DFT results

According to GFN1-xTB (tight binding), WMoSe4 in P-6m2 (+4.5% biaxial strain in the (0001) plane, other dimensions held) (remark: without LO-TO splitting) has a top optical phonon of 284 cm-1. According to PET-OMAD-S+D3(BJ) (machine-learned potential), ordered AlTe₀.₂₅Se₀.₂₅S₀.₅ in P3m1, trigonal (+1.5% axial strain in the [1-100] direction) has an energy relative to the unstrained cell of 1.016 meV/atom and a uniaxial stress, positive in tension of 1.082 GPa.